DFT results

r2SCAN run on ruthenium palladium iridium silicide (RuPd3Ir2Si3) (space group Cm) finished: formation energy = -0.51 eV/atom
PBEsol run on Eu2BiSb2 (space group Immm) finished: N(E) within ~0.2 eV of E_F = 1.982 states/eV per atom, near-E_F spin polarization = 82.69 %, largest on-site spin moment = 6.522 μB
HISS run on Sr2YScPd4Zn4 (space group C2/m) finished: computed energy band gap = 0.00 eV
SevenNet-l3i5 (machine-learned potential) run on HfAu2 (space group I4/mmm), at 6 GPa finished: atomic volume = 18.1 A^3/atom